{"formula": "NbSn3S8", "sg": "P2/m, monoclinic", "case": "two-dimensional (2D) nanosheet, 2-layer-thick film", "xc": "DFT-r2SCAN", "remark": "doubtful: the cells may differ in a second way, such as a distortion that only some of them made, so their differences needn't come from the stated change", "density of states within about 0.2 eV of the Fermi level [states/eV per atom]": 0.172}
{"formula": "magnesium acetylide", "sg": "P4_2/mnm, tetragonal", "xc": "HSEsol", "theoretical widest gap near the Fermi level [eV]": 3.613, "theoretical gap between filled and empty levels [eV]": 3.613}
{"formula": "Y2PtAs2", "case": "thin film exposing the (11-20) face, film thickness ~8 Å, plane indexed on the ordered lattice, Pd replacing the outermost Pt atoms", "xc": "DFT-HSE06", "theoretical smallest direct gap [eV]": 0.461}
{"formula": "Ta3NbP4", "sg": "Imm2, orthorhombic", "case": "(1 0 0) surface plane, 4.9-Å-thick slab", "xc": "DFT-HSE06", "remark": "doubtful: it includes the strain energy of another functional's geometry", "surface energy [J/m²]": 2.61}